First-principles data

Formula & Space group & Functional & Remark & Formation energy from the elements [eV atom⁻¹] \\
\hline
AgAu4CuSn6 & R3, #146 & PBEsol & - & -0.15 \\
CaCd2P2 & P-3m1, #164 & PBEsol+D3(BJ) & doubtful: it includes the strain energy of another functional's geometry & -0.57 \\